Computed values

| Formula | Symmetry | Method | ΔE_mix vs. Imm2 HfTi2Fe3Rh3Ga3 and Imm2 HfTi2Fe3Ir3Ga3 [meV per atom] | Electronic density of states near the Fermi level (within about 0.4 eV) [states/eV per atom] |
|---|---|---|---|---|
| Ga3Rh2IrFe3Ti2Hf | Cm, #8 | r2SCAN | -0.992 | 0.251 |